When perovskite SrSnO3 ((111) film at -2% biaxial strain, space group P21/c, pseudocubic axes a ≤ b ≤ c) is calculated with DFT (LDA) (remark: not checked against measurements), the a is 3.966 Å, the cell parameter along the b axis is 3.981 Å, the c lattice parameter is 3.981 Å, the V per formula unit is 62.81 Å3, the ⟨B–X–B⟩ angle (B = octahedral cation, X = bridging anion) is 155.2 deg and the maximum angular distortion of the unit cell from 90° is 1.6 deg.
We ran RPBE on an O vacancy near the (0001)-oriented 4H-SiC/Al₂O₃ interface (0.8 Å into the amorphous Al2O3 from interface 1, the Si face, (0001), of 4H-SiC against Al2O3, total charge 0, reaction: the O vacancy + H2 → 2 H on its cations) (remark: one path at one site in one model; not checked against measurements) and found that its activation energy of the forward reaction is 1.11 eV, its reverse barrier is 1.33 eV and its reaction energy is -0.21 eV.
We ran DFT (r2SCAN) on a Cu–Al defect pair (Cuᵢ–Al(Si)) in c-Si (charge 0, C3v symmetry, atom: the defect's Al, with 4 Si and 1 Cu as neighbours) and found that its Einstein wavenumber ν̃_E in the stiffest direction with the remaining atoms held fixed is 438 cm⁻¹, its Einstein wavenumber along the intermediate principal axis (all other atoms fixed) is 283 cm⁻¹, its Einstein-oscillator wavenumber ν̃_E for one atom vibrating along its axis of smallest force constant in an otherwise rigid lattice is 278 cm⁻¹ and its largest wavenumber from the one-atom partial Hessian (rest of the 64-site supercell frozen, one k-point) is 445 cm⁻¹.
When I-covered RuAl(110) at a coverage of 8.0 I atoms/nm², starting from the clean surface (1.00 nm² slab cell) is calculated with rev-vdW-DF2//r²SCAN+rVV10 (remark: r2SCAN+rVV10 missed its lab check on level shifts; r2SCAN+rVV10's magnetism here may be an artefact), the vacuum level relative to the Fermi level is 4.24 eV and the Δφ vs. the unmodified surface is -0.69 eV.
We ran r²SCAN + a Boltzmann size-effect model on L12 Al3Zr (space group Pm-3m) (averaged over orientations, single crystal with fully diffuse surfaces) (remark: not checked against measurements; its bulk resistivity comes from a calculation that missed its lab check) and found that its ρ(295 K) of a square wire, w = h = 5 nm is 28.6 uOhm cm, its ρ(295 K) of a square wire, w = h = 10 nm is 19.1 uOhm cm, its ρ(295 K) of a square wire, w = h = 20 nm is 14.2 uOhm cm and its ρ(295 K) of a square wire, w = h = 50 nm is 11.5 uOhm cm.
We ran DFT (r2SCAN) on an O atom (bonded to 2 Ga and 1 Zn; 3.09 Å from the defect) at interstitial H (charge -1; as H on metal; nearest metals Ga at 1.7 Å, Ga at 1.8 Å, Ga at 2.5 Å, In at 2.8 Å and Ga at 3.2 Å) in a-InGaZnO₄ (cooling rate 270 K/ps) (remark: not checked against measurements; a learned potential made the glass; usually not the lowest form at this charge; includes a lasting rearrangement of the glass; without the cell's charged background, about 0.2 eV higher per unit of positive charge; with the core hole its sign may differ) and found that its initial-state oxygen 1s core-electron binding energy minus its mean value in the film without defects is -0.34 eV and its O 1s binding energy shift in the initial-state approximation, relative to the same atom without the defect is -0.11 eV.
We ran CCSD(T)//PBE0-D3(BJ) on the gas-phase reaction Ti(NMe2)4(NH3) → Ti(NMe2)4 + NH3 (remark: not checked against measurements; a ligand is only loosely held) and found that its bond dissociation enthalpy at 298 K is 13.7 kJ/mol.
We ran rev-vdW-DF2//r²SCAN+rVV10 on the reaction Sn* + 4 F* + 2 HCl(g) → Sn vacancy + SnF2Cl2(g) + 2 HF(g) at a top Sn atom (originally bonded to 5 O and 1 F) on fluorinated rutile SnO2(110), with 9.3 F per nm² (1.29 nm² cell) (remark: r2SCAN+rVV10 missed its lab check on which materials etch; sensitive to the slab's thickness) and found that its overall reaction energy, normalised to the number of atoms removed is 3.90 eV.